DFT results

Formula & System & Theory & Activation barrier from the adsorbed reactant [eV] & Energy of the transition state relative to the gas-phase reactant [eV] \\
\hline
reaction Al(N(CH3)2)2(acac)* → Al(N(CH3)2)(acac)* + N(CH3)2* on Al-terminated θ-CuAl2(001) & acac: acetylacetonate & RPBE//rev-vdW-DF2 & 0.59 & -0.04 \\